α-LaB<sub>3</sub>O<sub>6</sub> was studied in r2SCAN+rVV10, where its volumetric mass density equals 4.25 g cm⁻³ and its cohesive energy equals 7.04 eV per atom. In the lab, LaB3O6 (C2/c) shows a density of 4.18 g/cm³ (monoclinic, single crystal).
Mg3Pd5Ti3O19 in P-1 was studied in r2SCAN+U, where its volumetric mass density equals 5.25 g cm⁻³ and its decomposition energy ΔE<sub>d</sub> (compound minus competing phases) equals 45 meV atom⁻¹.
Within r²SCAN, Ru<sub>2</sub>ZrO<sub>5</sub> in Pmn2<sub>1</sub>, No. 31 is found to have a volumetric mass density of 6.71 g cm⁻³, a decomposition energy ΔE<sub>d</sub> (compound minus competing phases) of 98 meV atom⁻¹, a cohesive energy of 6.04 eV per atom and a D(E<sub>F</sub>) of 0.29 per eV per atom.
AlMgSr<sub>2</sub>N<sub>3</sub> in P2<sub>1</sub>/c, No. 14 was studied in r²SCAN, where its volumetric mass density equals 4.25 g cm⁻³, its decomposition energy ΔE<sub>d</sub> (compound minus competing phases) equals 12 meV atom⁻¹ and its cohesive energy equals 4.40 eV per atom.
Within r2SCAN+rVV10, Mn<sub>3</sub>MoAs<sub>3</sub> in Cm, No. 8 is found to have a volumetric mass density of 6.94 g cm⁻³, a decomposition energy ΔE<sub>d</sub> (compound minus competing phases) of 28 meV atom⁻¹, a cohesive energy of 4.02 eV per atom and a D(E<sub>F</sub>) of 0.32 per eV per atom.
Within r²SCAN, VRhGa2 in P4/mmm is found to have a volumetric mass density of 8.70 g cm⁻³, a decomposition energy ΔE<sub>d</sub> (compound minus competing phases) of 71 meV atom⁻¹, a cohesive energy of 4.39 eV per atom and a D(E<sub>F</sub>) of 0.71 per eV per atom.
Within r²SCAN, AuPtAgO<sub>2</sub> in C2/m, No. 12 is found to have a volumetric mass density of 12.41 g cm⁻³, a cohesive energy of 3.90 eV per atom and a D(E<sub>F</sub>) of 0.064 per eV per atom.
Within revTPSS, Heusler Co2FeGe in Fm-3m is found to have a volumetric mass density of 9.02 g cm⁻³ and a D(E<sub>F</sub>) of 0.53 per eV per atom.
Within r2SCAN+rVV10, In<sub>8</sub>Tl<sub>3</sub>AuCs<sub>8</sub> in R-3c, No. 167 is found to have a volumetric mass density of 5.38 g cm⁻³, a decomposition energy ΔE<sub>d</sub> (compound minus competing phases) of 32 meV atom⁻¹ and a cohesive energy of 2.19 eV per atom.
Within r2SCAN+U, NiY<sub>2</sub>SrO<sub>5</sub> in Pnma, No. 62 is found to have a volumetric mass density of 5.63 g cm⁻³ and a decomposition energy ΔE<sub>d</sub> (compound minus competing phases) of 37 meV atom⁻¹.
FeSnSe2O6 in P21/c was studied in r2SCAN+U+rVV10, where its volumetric mass density equals 5.43 g cm⁻³ and its decomposition energy ΔE<sub>d</sub> (compound minus competing phases) equals 89 meV atom⁻¹.
AlLa<sub>2</sub>Se<sub>5</sub> in P1, No. 1 was studied in r2SCAN+rVV10, where its volumetric mass density equals 5.63 g cm⁻³, its decomposition energy ΔE<sub>d</sub> (compound minus competing phases) equals 70 meV atom⁻¹ and its cohesive energy equals 4.97 eV per atom.
Within r²SCAN, MgWAg2 in P4/nmm is found to have a volumetric mass density of 10.26 g cm⁻³, a decomposition energy ΔE<sub>d</sub> (compound minus competing phases) of 54 meV atom⁻¹, a cohesive energy of 3.92 eV per atom and a D(E<sub>F</sub>) of 0.32 per eV per atom.
Within HSE06, Al<sub>4</sub>Be<sub>15</sub>O<sub>21</sub> in P31m, No. 157 is found to have a volumetric mass density of 3.26 g cm⁻³ and a decomposition energy ΔE<sub>d</sub> (compound minus competing phases) of 53 meV atom⁻¹.
Within r²SCAN, AuPdV in Ama2, No. 40 is found to have a volumetric mass density of 12.58 g cm⁻³, a cohesive energy of 4.33 eV per atom and a D(E<sub>F</sub>) of 0.23 per eV per atom.
Within r²SCAN, GaAg<sub>3</sub>SiO<sub>5</sub> in P1, No. 1 is found to have a volumetric mass density of 5.72 g cm⁻³ and a cohesive energy of 4.49 eV per atom.
Within r2SCAN+rVV10, HfSbSiSe<sub>6</sub> in P-1, No. 2 is found to have a volumetric mass density of 5.50 g cm⁻³, a decomposition energy ΔE<sub>d</sub> (compound minus competing phases) of 63 meV atom⁻¹ and a cohesive energy of 4.09 eV per atom.
Within r2SCAN+U, In<sub>4</sub>FeSbO<sub>10</sub> in Pm, No. 6 is found to have a volumetric mass density of 6.82 g cm⁻³ and a decomposition energy ΔE<sub>d</sub> (compound minus competing phases) of 67 meV atom⁻¹.
Within r²SCAN, Al<sub>3</sub>IrMo in P2<sub>1</sub>3, No. 198 is found to have a volumetric mass density of 7.94 g cm⁻³, a decomposition energy ΔE<sub>d</sub> (compound minus competing phases) of 343 meV atom⁻¹, a cohesive energy of 5.02 eV per atom and a D(E<sub>F</sub>) of 0.34 per eV per atom.
HfZnN in Pc, No. 7 was studied in r²SCAN, where its volumetric mass density equals 11.10 g cm⁻³, its decomposition energy ΔE<sub>d</sub> (compound minus competing phases) equals 59 meV atom⁻¹, its cohesive energy equals 5.43 eV per atom and its D(E<sub>F</sub>) equals 0.19 per eV per atom.
Within r²SCAN, NbCuRaS<sub>4</sub> in I-4, No. 82 is found to have a volumetric mass density of 4.82 g cm⁻³ and a cohesive energy of 4.74 eV per atom.
Within r2SCAN+rVV10, HfTiSbSe6 in C2/m is found to have a volumetric mass density of 5.98 g cm⁻³, a decomposition energy ΔE<sub>d</sub> (compound minus competing phases) of 36 meV atom⁻¹ and a cohesive energy of 4.40 eV per atom.
In<sub>6</sub>B in Pm, No. 6 was studied in r²SCAN, where its volumetric mass density equals 6.91 g cm⁻³, its cohesive energy equals 2.88 eV per atom and its D(E<sub>F</sub>) equals 0.39 per eV per atom.
Within r²SCAN, ZnSr<sub>2</sub>SiS<sub>5</sub> in P2<sub>1</sub>/c, No. 14 is found to have a volumetric mass density of 3.41 g cm⁻³ and a cohesive energy of 4.31 eV per atom.
Within r²SCAN, ZnNi<sub>7</sub>Mn<sub>4</sub> in P4mm, No. 99 is found to have a volumetric mass density of 8.28 g cm⁻³, a decomposition energy ΔE<sub>d</sub> (compound minus competing phases) of 22 meV atom⁻¹, a cohesive energy of 4.15 eV per atom and a D(E<sub>F</sub>) of 0.30 per eV per atom.
Sr2LaCoO5 in P21/m was studied in r2SCAN+U, where its volumetric mass density equals 5.92 g cm⁻³ and its decomposition energy ΔE<sub>d</sub> (compound minus competing phases) equals 9 meV atom⁻¹.
GaCO<sub>3</sub>F in Pna2<sub>1</sub>, No. 33 was studied in r2SCAN+rVV10, where its volumetric mass density equals 3.36 g cm⁻³, its decomposition energy ΔE<sub>d</sub> (compound minus competing phases) equals 16 meV atom⁻¹ and its cohesive energy equals 5.29 eV per atom.
Within r2SCAN+rVV10, Hf4S5 in Cm is found to have a volumetric mass density of 8.72 g cm⁻³ and a cohesive energy of 6.39 eV per atom.
hcp Ru was studied in r²SCAN, where its volumetric mass density equals 12.44 g cm⁻³, its cohesive energy equals 6.30 eV per atom and its D(E<sub>F</sub>) equals 0.773 per eV per atom. In the lab, it shows a density of 12.36 g/cm³ (298 K, X-ray) and a cohesive energy of 6.74 eV per atom (0 K).
Ge2SiS6 in R-3m was studied in r2SCAN+rVV10, where its volumetric mass density equals 3.48 g cm⁻³, its decomposition energy ΔE<sub>d</sub> (compound minus competing phases) equals 119 meV atom⁻¹ and its cohesive energy equals 3.89 eV per atom.
Within r²SCAN, PdCoSr in P2<sub>1</sub>/m, No. 11 is found to have a volumetric mass density of 6.49 g cm⁻³, a decomposition energy ΔE<sub>d</sub> (compound minus competing phases) of 42 meV atom⁻¹, a cohesive energy of 3.90 eV per atom and a D(E<sub>F</sub>) of 0.47 per eV per atom.
Mn<sub>3</sub>MgO<sub>4</sub> in P6<sub>3</sub>mc, No. 186 was studied in r2SCAN+U, where its volumetric mass density equals 4.06 g cm⁻³ and its decomposition energy ΔE<sub>d</sub> (compound minus competing phases) equals 38 meV atom⁻¹.